Computed values

Formula; Symmetry; System; Theory; Remark; Result
rutile TiO2 with 1 Y for Ti and 1 Ta for Ti in 8 formula units; -; lowest arrangement found, stress-free, space group Cm, the ideal rutile cell's axes a ≤ b, single domain at 0 K and fixed strain; DFT (PBEsol); "the same calculation in r2SCAN+rVV10 missed its lab check; a very soft mode makes the permittivity uncertain along one axis; the cell is polar, so this may be a frozen ferroelectric's response; undoped rutile TiO2 comes out much too soft"; "smallest principal static dielectric constant ε_s,min 85.0; middle eigenvalue of the static dielectric tensor 104; maximum principal static relative permittivity 385"
F solute at the Σ9(221)[11̄0] STGB in bcc Mo; -; Γ = 1/0.89 atoms/nm²; RPBE; only its sign in r2SCAN was checked against measurements; Rice-Wang change in work of separation per solute atom, solute left in its as-cleaved position (negative if embrittling) -2.66 eV
H-terminated Ge(111); -; "reaction Si2H6(g) + H* → SiH3* + SiH4(g) (exchange with a surface group; the molecule's Si atom gives one of its own H atoms to the leaving group, and takes the surface's) at a surface Ge atom, 1.25 nm² surface cell"; transition-state theory on HSE06-D3(BJ)//r2SCAN+rVV10; "not checked against measurements; a higher saddle may lie on the way"; "lg(r/s⁻¹) per free surface site, gas → TS, 1 Torr, 300 °C -9.6; lg(r/s⁻¹) per free surface site, gas → TS, 1 Torr, 400 °C -7.7; lg(r/s⁻¹) per free surface site, gas → TS, 1 Torr, 500 °C -6.4; log10(k/s⁻¹) from the adsorbed state at 300 °C -2.5; log10(k/s⁻¹) from the adsorbed state at 400 °C -0.4; log10(k/s⁻¹) from the adsorbed state at 500 °C 1.2"
model SiOCH: methylated a-SiO₂, 2.8 Si-CH₃ nm⁻², 1.4 OH nm⁻²; -; tris(tert-butoxy)(hydroxy)silane adsorbed, 1.45 nm² slab cell, gas phase at 10 Pa; transition-state theory on r2SCAN+rVV10; "not checked against measurements; one patch of a glass that a learned potential made; the slab may have a lower form"; log10(θ) at adsorption-desorption equilibrium for the intact molecule, 250 °C, reactions ignored -6.3
electron-induced cleavage of a free Mo(CO)(PF₃) molecule into neutral Mo(PF₃), the CO⁺ fragment ion and 2 outgoing electrons; -; -; B2GP-PLYP-D3(BJ)//ωB97X-D3(BJ); "not checked against measurements; a ground state's spin is unsure"; thermodynamic threshold energy at 0 K 16.14 eV
Ta; Im-3m; interstitial Cu; optB86b-vdW on r2SCAN geometries; not checked against measurements; Cu defect formation energy (reference: elemental bulk Cu) 3.71 eV
CH₃F adsorbed on hydroxylated m-ZrO₂(1̄11), 4.5 bridging OH nm⁻²; -; intact molecule, surface coverage 0.75 nm^-2; rev-vdW-DF2//r2SCAN+rVV10; not checked against measurements; binding energy to the surface (negative if bound) -0.52 eV
β-N₄Si₃; P6₃/m; Hᵢ–P_Si center, M_tot = 1 μ_B at q = +1, M_tot = 0 μ_B at q = 0; r2SCAN meta-GGA; "it has rearranged away from the named sites; one charge is never the lowest (negative U); from an extrapolated curve; such barriers missed their lab check, and real ones can be far lower"; "Marcus barrier for electron capture in charge state +1 2.07 eV; classical h⁺ capture barrier (CCD curve crossing, q_initial = 0) 0.04 eV; ΔE_b for h⁺ capture (Marcus), initial charge state 0 0.05 eV"
reactant complex of the gas-phase oxidative addition Rh(Me-amd)(CO) + HCl → RhH(Me-amd)Cl(CO); -; "singlet; Me-amd: N,N'-dimethylacetamidinate"; PBE0-D3(BJ)//ωB97X-D3(BJ); not checked against measurements; H − H(separated reactants) at 298 K -67.7 kJ mol⁻¹
zinc-blende AlP; -; Ge_Al center, q = +1; HSE06 hybrid DFT; -; "Ge–P distance to the 4 nearest P neighbors 2.35 Å; Ge–P stretching force constant for the 4 nearest P neighbors 7.2 eV/Å²"
an O vacancy near the interface of orthorhombic Hf0.5Zr0.5O2(100) on amorphous SiO2; -; 4.6 Å into the amorphous SiO2 from interface 2, at a site bonded to 2 Si; HSE06 hybrid DFT; "one site in one model; a metastable level; this method missed its lab check; includes rebonding"; offset ΔQ of the potential energy minima in the configuration coordinate diagram, +1/0 12.8 amu^½ Å
Sr-Ti co-doped wurtzite GaN with 12.5% Sr and 12.5% Ti on the cation sites; -; relaxed lattice parameters and positions (zero stress), one Ga₃₆Sr₆Ti₆N₄₈ SQS, no configurational averaging; DFT-LDA; not checked against measurements; longitudinal bulk acoustic wave velocity along the c axis, open circuit 7.07 km s⁻¹
amorphous In-Ga-Zn oxide (In:Ga:Zn = 1:3:6); -; "In atom (neighbours O at 2.09, 2.11, 2.13, 2.16 and 2.27 Å; nearest metal Ga at 2.94 Å; 3.9 Å from the defect) at an O vacancy (charge +1; the missing O was bonded to 2 Ga and 1 Zn; nearest metals Ga at 1.5 Å, Ga at 1.6 Å, Zn at 3.0 Å, Zn at 3.1 Å and Zn at 3.5 Å)"; LAK on r2SCAN geometries; "not checked against measurements; a learned potential made the glass; the isotropic part lacks core polarization; this form is never the stable one in HSE06"; "¹¹⁵In isotropic hyperfine coupling constant 115 MHz; ¹¹⁵In hyperfine interaction along the principal axis of weakest coupling 112 MHz; principal ¹¹⁵In hyperfine coupling constant of intermediate magnitude 113 MHz; principal ¹¹⁵In hyperfine coupling constant of greatest magnitude 121 MHz"
polar Pca2₁ Hf₀.₅Zr₀.₅O₂ containing Gd on 6.25% of cation sites together with compensating O-site vacancies on 1.56% of O sites; -; cell relaxed to zero stress, single Hf₁₅Zr₁₅Gd₂O₆₃ SQS, all units switched together through Pbcm, oxygen penetrating the cation planes; r2SCAN+rVV10; not checked against measurements; "activation barrier for ferroelectric switching 142.4 meV per formula unit; energy of the switched state relative to the initial state, with the dopant sites unchanged 4.0 meV per formula unit; spontaneous polarization P_s (half the switched charge along c) 66.0 μC/cm²"
gas-phase reaction InH2(hmds) → InH + SiMe3(NHSiMe3); -; hmds: bis(trimethylsilyl)amido; ωB97M(2)//PBE0-D3(BJ); not checked against measurements; reaction enthalpy at 298 K 36.1 kJ mol⁻¹
the reaction HCHO* → HCO* + H* on Cu(111); -; -; rev-vdW-DF2; this method missed its lab check; "E_TS − E_IS, with the adsorbed reactant as initial state 0.75 eV; E_TS − E(gas-phase reactant) 0.45 eV"
disordered RuO2 layer on Ru(0001), with 3.8 OH per nm² (a model of ruthenium's native oxide); -; full inhibitor layer of (dimethylamino)trimethylsilane (bound by SiMe3(NMe2) + H* → SiC3H9* + C2H7N), 1.57 nm² cell, 2.5 molecules per nm²; r2SCAN+rVV10; one patch of a glass that a learned potential made; "diameter of the largest hole left once the weakest-bound molecule is removed 6.3 Å; surface coverage θ from the molecules' van der Waals radii 0.79; diameter of the largest opening between the molecules 2.2 Å; average layer height above the surface, taken at the molecules' uppermost atoms 3.4 Å"
3C-CSi; F4̄3m; B_C center, chemical potentials referenced to the elemental phases; r2SCAN with HSE06 band edges; not checked against measurements; "formation energy ΔE_f with the Fermi level at the center of the bandgap 2.40 eV; favored charge state for the Fermi level at the gap center -1 e"
HfF4(100) with one added HfF4 unit; -; reaction Hf(TMEDA)* + 4 F* → HfF4(TMEDA)(g) (TMEDA = tetramethylethylenediamine) at the added Hf atom (originally bonded to 6 F), 1.52 nm² cell; rev-vdW-DF2//r2SCAN+rVV10; not checked against measurements; etch product desorption energy 2.00 eV
single Cu adatom at an A step (with a square microfacet) of Rh(111); -; -; DFT (PBEsol); -; total-energy difference, adatom at the base of the step minus adatom on the terrace -0.875 eV
Cl₂/Si(111):H, with each top-layer Si bonded to a single H; -; coverage 0.87 per nm², reacted: split into 2 × Cl (on Si), 1 Cl-Cl bond opened; rev-vdW-DF2//r2SCAN+rVV10; "not checked against measurements; other products may be lower"; ΔE_ads, reactive, from the gas phase (exothermic < 0) -2.36 eV
RhCl₂I···AlClI₂ product complex formed by gas-phase ligand exchange between RhCl₃ and AlI₃; -; spin multiplicity 1; ωB97X-D3(BJ); -; sum of Hirshfeld charges on the atoms of the first reactant -0.18 e
2H-MoS₂; P6₃/mmc; Hᵢ–Hᵢ center, 2H polytype, at the measured lattice, charge 0, Ci symmetry, local vibrational mode: the 3rd highest of 4, mainly a rattling of the whole H2 molecule; r2SCAN meta-GGA; -; "harmonic frequency 642 1/cm; harmonic wavenumber with deuterium substituted for both of the defect's hydrogen atoms 488 1/cm"
bare GaAs(001)-c(4×4) (β structure); -; reaction HCl(g) → Cl* + H* (dissociative adsorption) at the two atoms of one dimer (bare As and bare As), mid-block dimer, 1.28 nm² periodic cell; RPBE//r2SCAN+rVV10; r2SCAN+rVV10 missed its lab check on barriers; "activation energy from the adsorbed state 1.01 eV; relative energy of the transition state (zero = separated reactants) 1.06 eV; reverse activation energy 0.16 eV; overall energy barrier (largest rise from any state to a later one) 1.06 eV"
first transition state in the aqueous cleavage of the Si-O bond of Si(OH)3-OC2H5 (a cluster model of deposited SiO2) by acid hydrolysis with H3O⁺; -; "3 further explicit waters, etchant at 1 mol/L, associative path; at this point: Si-O forms and H transfer"; ωB97M-V/SMD//B3LYP-D4; -; "Wiberg index of the scissile Si–O bond to the leaving group 0.53; IAO partial charge of the central Si 1.91 e; IAO charge on the leaving O -0.60 e; Wiberg bond order of the Si–O bond being formed 0.23"
AlClI₃(ads) → AlClI₂(ads) + I(ads) on NiAl(110) with mixed Al/Ni termination; -; -; harmonic transition-state theory on RPBE//rev-vdW-DF2; "a pose with a barely broken bond is lower; the saddle has no imaginary mode on a rigid slab"; log10 of the reverse rate constant in s⁻¹ at 300 °C, per site at unit coverages 10.1
MoCl₄ adsorbate on the mixed molybdenum/nitrogen termination of beta-Mo₂N(001); -; -; rev-vdW-DF2; this method missed its lab check; "ΔE_ads (negative for stable adsorption) -5.88 eV; E_form (ref. Mo(s), HCl(g), H₂(g)) -6.34 eV"
O-terminated TiN(111) with 1 ML O on the sites of the next N layer and H on 1/3 of the O atoms; -; reaction O-H* + Ru(EtCp)2 → O-Ru(EtCp)* + EtCpH (Ru(EtCp)2 = bis(ethylcyclopentadienyl)ruthenium), 0.93 nm² slab cell, gas phase at 10 Pa; transition-state theory on optB88-vdW//r2SCAN+rVV10; "r2SCAN+rVV10 missed its lab check on sticking probabilities; a higher saddle may lie on the way; crowded by its periodic images; the path was followed in a higher electronic state; the saddle covers only part of the step"; "log₁₀ of the net reaction rate per surface site (s⁻¹) at 150 °C, side reactions ignored -10.4; log₁₀ of the net reaction rate per surface site (s⁻¹) at 250 °C, side reactions ignored -6.8; log₁₀ of the net reaction rate per surface site (s⁻¹) at 350 °C, side reactions ignored -5.7; log₁₀ of the net reaction rate per surface site (s⁻¹) at 450 °C, side reactions ignored -5.0"
hydroxylated bixbyite In₂O₃(111) (3.4 bridging OH/nm²) after adsorption of 4.5 HCl/nm²; -; 1.78 nm² surface cell; r2SCAN+rVV10; "a rebuilt layer, which a real surface needn't reach; from a provisional projection"; "mean Cl-In ICOHP for added chlorine bonded to 1 In -4.57 eV; ICOBI-derived mean bond order of Cl–In bonds formed by added Cl having 1 In in the first coordination shell 0.62"
Ga₂O₃ in the amorphous phase; -; "O atom (bonded to 2 Ga; 3.01 Å from the defect) at an O vacancy holding one H (charge +1; as H on metal; the missing O was bonded to 4 Ga; nearest metals Ga at 1.8 Å, Ga at 2.1 Å, Ga at 2.2 Å, Ga at 2.3 Å and Ga at 3.4 Å)"; LAK on r2SCAN geometries; "such values missed their lab check; a learned potential made the glass"; ¹⁷O QCC (C_Q) -5.24 MHz
W; Pm3̄n; slip along [100] on the (011) plane, d = 0.89 Å between the atomic planes on either side of the cut; RPBE on r2SCAN geometries; not checked against measurements; unstable stacking fault energy γ_usf with in-plane relaxation also allowed 2377 mJ/m²
first transition state in the aqueous cleavage of the Ge-Ge bond of GeH(SiH3)2-GeH3 (a cluster model of SiGe) by water; -; "3 further explicit waters, in pure water, direct path with no adduct; at this point: Ge-O forms and Ge-Ge breaks"; ωB97M-V/SMD//B3LYP-D4; -; "WBI of the Ge–Ge bond to the leaving group 0.36; IAO partial charge of the central Ge 0.36 e; IAO charge on the leaving Ge -0.23 e; Wiberg bond order of the Ge–O bond being formed 0.47"